Compound & Symmetry & Case & Theory & Frequency below which heat is carried (50%) [cm-1] & Frequency below which heat is carried (90%) [cm-1] \\
\hline
Ti$_{3}$O & #163 & evaluated at temperature T = 300 K & r2SCAN & 115 & 217 \\
Ba3Si6O9N4 & P3 & at 600 K & r2SCAN & 53 & 515 \\
Ta$_{3}$S$_{2}$ & #39 & evaluated at temperature T = 600 K & r2SCAN & 55 & 136 \\
Ba$_{2}$SrIn$_{2}$As$_{4}$ & #12 & evaluated at temperature T = 300 K & r2SCAN+rVV10 & 36 & 91 \\
Mg$_{2}$MnAsO$_{6}$ & #1 & evaluated at temperature T = 600 K & r2SCAN+U & 103 & 244 \\
YbBi$_{2}$O$_{4}$Br & #123 & evaluated at temperature T = 300 K & r2SCAN & 58 & 297 \\
CaMg$_{14}$CoO$_{16}$ & #123 & evaluated at temperature T = 600 K & r2SCAN+U & 89 & 264 \\
Ba$_{3}$UVS$_{6}$ & #167 & evaluated at temperature T = 600 K & r2SCAN+rVV10 & 35 & 97 \\
double perovskite La$_{2}$CoTiO$_{6}$ & - & evaluated at temperature T = 300 K & r2SCAN+U & 53 & 175 \\
Ag2In2TeS3 & C2 & at 300 K & r2SCAN+rVV10 & 28 & 85 \\
indium antimonate (InSbO$_{4}$) & #65 & evaluated at temperature T = 600 K & r2SCAN & 99 & 247 \\
iron orthogermanate (Fe$_{2}$GeO$_{4}$) & #88 & evaluated at temperature T = 600 K & r2SCAN+U & 87 & 214 \\